Task: estimate the r2SCAN result for a neutral N monovacancy (VN) (site 1 of 8) in SnGe₃Si₂N₈ (Pm, no. 6) (28 atoms per supercell).
Answer: average outward movement of the atoms coordinating the defect site -0.123 angstrom and max. displacement of host atoms 0.608 angstrom

Task: estimate the PBE result for a neutral Ni monovacancy (VNi) in CoNi₃Si₈ (Pm3̄m, no. 221) (24 atoms per supercell).
Answer: average outward movement of the atoms coordinating the defect site -0.049 angstrom and max. displacement of host atoms 0.268 angstrom

Q: What does PBE+D3(BJ) give for a neutral Se monovacancy (VSe) in Ga₂TeSe (R3m, no. 160) (28 atoms per supercell)?
A: The average outward movement of the atoms coordinating the defect site is -0.278 angstrom and the max. displacement of host atoms is 0.311 angstrom.

Q: What does PBE give for a neutral Sb monovacancy (VSb) in Sb₃As (R3̄m, no. 166) (biaxially strained by +1.5% in the (0001) plane, cell of 32 atoms)?
A: The average outward movement of the atoms coordinating the defect site is 0.034 angstrom and the max. displacement of host atoms is 0.309 angstrom.